Relaxed structures from a DFT study of randomly placed interstitial C atoms in CoSi (P213); 12.0 per 100 lattice sites, begun with parallel moments

They can include metastable forms, forms that only their symmetry keeps from distorting, and reference structures, such as a clean host or a free molecule. Many lattices were held, and may come from another functional. Learned potentials proposed many of the starting structures, and made any amorphous part.

A periodic cell (23 C, 96 Co and 96 Si atoms), relaxed in PBEsol with the lattice free:
215
Lattice="-0.4471 -8.8053 -9.1912 0.4831 -8.7638 9.1529 -13.8886 0.0245 -0.686" pbc="T T T"
Co -9.022 -8.162 -8.904
Co -13.528 -8.342 -8.471
Si -1.96 -8.162 -8.25
Si -6.674 -8.196 -8.059
Si -11.172 -8.076 -7.913
Co -10.174 -10.372 -7.815
Co -3.375 -9.395 -6.787
Si -4.439 -7.252 -6.798
C -7.692 -6.165 -6.779
Co -7.938 -9.456 -6.667
Si -9.006 -7.425 -6.678
Si -8.799 -11.711 -6.54
Si -13.092 -11.701 -6.367
Co -12.254 -9.366 -6.447
Si -13.318 -7.238 -6.397
Si -1.035 -9.507 -6.309
Co -2.213 -11.658 -5.856
Si -5.701 -9.524 -5.876
Co -6.621 -11.648 -5.765
Co -6.5 -7.253 -5.775
Co -2.252 -7.289 -5.832
Si -10.114 -9.483 -5.673
Co -11.002 -7.126 -5.652
Co -10.978 -11.658 -5.55
Si -10.257 -5.019 -5.492
C -0.605 -10.696 -4.936
C -2.694 -8.967 -4.949
C -11.983 -4.362 -4.943
Co -4.405 -12.591 -4.515
Co -4.374 -8.063 -4.532
Co -8.76 -12.577 -4.362
Si -7.894 -10.294 -4.384
Co -8.73 -8.121 -4.448
Si -7.83 -5.827 -4.28
Si -12.124 -10.155 -4.242
Co -13.005 -7.889 -4.155
Si -3.341 -5.889 -4.234
Co -13.028 -12.74 -4.1
Co -4.147 -3.746 -4.104
Si -3.357 -10.524 -3.984
Co -8.757 -3.692 -4.018
Si -1.304 -12.168 -3.837
Si -1.238 -8.416 -3.821
Si -12.763 -5.65 -3.826
Co -5.686 -10.325 -3.68
Si -6.544 -8.16 -3.707
Si -6.513 -12.447 -3.574
Co -5.564 -5.79 -3.589
Si -10.758 -7.998 -3.451
Si -10.787 -12.451 -3.403
Co -9.93 -10.294 -3.393
Co -1.17 -6.042 -3.357
Co -9.988 -14.827 -3.254
Si -1.89 -3.742 -3.281
Si -6.373 -3.615 -3.292
Co -9.837 -5.935 -3.199
Si -10.941 -3.766 -3.204
C -4.475 -13.251 -2.808
Co -0.337 -10.328 -2.807
C -4.245 -9.256 -2.815
C -12.043 -2.192 -2.819
C -11.766 -15.508 -2.636
C -6.814 -6.693 -2.572
C -2.171 -11.002 -2.475
Si -3.385 -7.591 -2.447
C -2.69 -14.872 -2.314
Co -7.741 -13.834 -2.153
Co -2.722 -12.952 -2.238
Si -8.604 -11.656 -2.075
Si -12.844 -11.565 -2.063
Co -7.702 -9.488 -2.103
Si -8.569 -16.085 -1.961
Co -11.898 -13.758 -1.992
Co -11.974 -9.38 -2.04
Si -8.533 -7.363 -1.979
Co -3.287 -4.986 -1.968
Si -12.648 -7.236 -1.949
Co -7.517 -5.049 -1.911
Si -4.162 -2.847 -1.914
Si -8.571 -2.858 -1.811
Co -12.088 -5.003 -1.697
Co -1.283 -7.767 -1.617
Si -13.198 -16.292 -1.523
Si -0.382 -13.549 -1.526
Si -13.242 -2.978 -1.482
Si -5.623 -13.742 -1.442
Si -5.5 -9.474 -1.396
Co -2.88 -9.666 -1.259
Co -1.836 -16.254 -1.247
Co -6.425 -11.579 -1.208
C -4.44 -6.724 -1.217
Si -0.672 -5.377 -1.221
Co -6.305 -16.005 -1.055
Si -9.859 -13.839 -1.148
Co -10.761 -11.564 -1.108
Si -9.861 -9.452 -1.133
Co -1.928 -2.961 -1.082
Co -10.636 -7.184 -0.968
Si -9.829 -5.042 -1.01
Si -5.424 -5.031 -0.971
Co -6.368 -2.845 -0.978
Co -10.867 -15.974 -0.927
Si -4.1 -11.584 -0.946
Si -9.91 -0.706 -0.901
Co -1.243 -11.562 -0.792
Co -6.326 -7.13 -0.829
Co -10.722 -2.842 -0.732
Si -0.311 -9.488 -0.594
C -0.573 -15.004 -0.405
C -4.704 -14.848 -0.275
C -2.667 -12.824 -0.252
C -2.209 -4.683 -0.251
Si -2.855 -14.661 -0.092
C -0.215 -6.879 -0.138
C -2.431 -7.932 -0.042
Co -13.021 -12.437 0.065
Co -4.087 -16.99 0.158
Co -8.621 -12.581 0.166
Si -7.725 -10.296 0.236
Si -12.093 -10.25 0.228
Co -4.442 -8.222 0.165
Co -12.895 -8.132 0.214
Si -7.736 -14.713 0.255
Si -12.138 -14.594 0.29
Co -8.498 -8.148 0.281
Si -3.235 -6.18 0.306
Co -4.009 -3.772 0.266
Si -3.155 -1.547 0.289
Co -8.469 -3.788 0.372
Si -7.653 -1.53 0.377
Si -7.644 -5.903 0.488
Si -11.902 -5.843 0.471
Co -12.824 -3.739 0.625
Si -12.146 -1.581 0.654
Si -6.325 -12.478 0.858
Si -2.966 -10.264 0.891
Co -0.746 -1.769 0.909
Si -10.798 -12.416 1.038
Co -9.897 -14.636 1.12
Co -4.014 -12.427 1.14
Co -9.828 -10.321 1.181
Si -10.626 -8.088 1.175
Si -6.193 -3.737 1.21
Co -5.3 -1.598 1.201
Si -6.401 -8.101 1.331
Si -1.269 -3.943 1.291
Co -5.654 -14.598 1.404
Si -1.374 -12.494 1.36
Co -9.736 -5.975 1.372
Co -5.323 -5.984 1.355
Si -10.557 -3.733 1.37
Co -5.584 -10.329 1.473
Co -0.605 -10.323 1.504
Si -1.299 -8.062 1.484
Co -0.388 -14.787 1.64
C -2.312 -15.094 1.664
Co -0.2 -6.068 1.694
C -4.128 -9.032 1.864
C -8.896 -13.231 2.014
Si -13.118 -11.54 2.189
Co -12.164 -13.733 2.355
C -6.865 -11.344 2.39
Co -12.041 -9.381 2.376
Si -12.894 -7.226 2.487
Co -3.017 -5.121 2.505
Si -3.873 -2.911 2.478
Co -7.521 -5.061 2.628
Si -8.436 -7.305 2.728
Si -3.846 -7.302 2.747
Co -11.92 -5.061 2.701
Co -2.621 -13.692 2.836
Co -7.595 -9.54 2.759
Co -7.184 -13.203 3.003
Si -8.742 -11.558 3.011
Si -3.56 -11.497 3.032
Co -2.57 -9.411 2.97
Co -11.019 -11.532 3.265
Si -4.904 -13.629 3.377
Si -5.325 -5.083 3.399
Si -9.938 -9.449 3.457
Co -10.715 -7.257 3.53
Si -0.795 -5.005 3.537
Si -5.149 -9.306 3.576
Co -6.227 -7.271 3.569
Co -1.589 -7.164 3.632
Si -9.771 -5.131 3.591
Si -0.572 -13.88 3.723
Si -0.452 -9.447 3.706
Co -1.423 -11.554 3.776
Co -5.732 -11.418 3.826
Co -13.266 -12.474 4.209
Co -13.083 -8.253 4.516
Si -12.325 -10.389 4.703
Co -8.432 -8.21 4.893
Co -3.77 -8.107 4.908
Si -12.236 -6.118 4.905
Si -7.484 -5.931 4.893
Si -2.966 -5.864 4.915
Si -7.44 -10.285 5.08
Si -2.847 -10.271 5.092
Co -5.181 -5.958 5.605
Si -10.616 -8.224 5.668
Si -1.476 -8.123 5.697
Co -0.733 -5.76 5.724
Si -5.998 -8.083 5.78
Co -0.628 -10.332 5.893
Co -5.026 -10.238 5.934
Co -9.633 -10.32 6.1
C -13.15 -8.856 6.363
Si -3.707 -7.305 7.095
Co -7.226 -9.369 7.235
Co -2.79 -9.418 7.171
Co -11.588 -9.511 7.574
Si -0.629 -9.625 8.06
Si -5.024 -9.471 8.088
